First-principles data

Sc₃MgRh₄ (R3̄m)
functional: r2SCAN
net spin moment: 0.00 μB/atom

La₂B₈O₁₅ (P2/c)
functional: r2SCAN
net spin moment: 0.00 μB/atom

RhGeS (P2₁/c)
functional: r2SCAN
net spin moment: 0.00 μB/atom

Ag₂TeF₆ (P4₂/mnm)
functional: r2SCAN0
net spin moment: 0.00 μB/atom

HfTiCN (R3m)
functional: r2SCAN+rVV10
net spin moment: 0.00 μB/atom

Sc₃SbTe₃ (Pm3̄m)
functional: r2SCAN
net spin moment: 0.00 μB/atom

Zr₃BiTe (P2₁/m)
functional: r2SCAN+rVV10
net spin moment: 0.00 μB/atom

TlFeF₆ (R3̄)
functional: HSE06
net spin moment: 0.00 μB/atom

Sr₂LaNbO₆ (P2₁/c)
functional: r2SCAN
net spin moment: 0.00 μB/atom

Ba₂NpO₅ (C2/c)
functional: r2SCAN
net spin moment: 0.00 μB/atom

PbZrO4 (P21212)
functional: r2SCAN
net spin moment: 0.00 μB/atom

WRh (Pmma)
functional: PBEsol
net spin moment: 0.00 μB/atom

double perovskite Ba₂NiMoO₆
functional: r2SCAN+rVV10
net spin moment: 0.00 μB/atom

Sc₄GeTe₄ (Ibam)
functional: r2SCAN+rVV10
net spin moment: 0.00 μB/atom

Mn5PdS8 (F-43m)
functional: r2SCANh
remark: the magnetic order is undecided
net spin moment: 0.64 μB/atom

copper manganite (CuMn₂O₄) (P4₃32)
functional: r2SCAN+U
net spin moment: 0.29 μB/atom